Computed values

## AuPtZr (space group #107)
DFT (r2SCAN) results
average Bader charge of Zr: 1.89 e
average Bader charge of Pt: -1.08 e
average Bader charge of Au: -0.81 e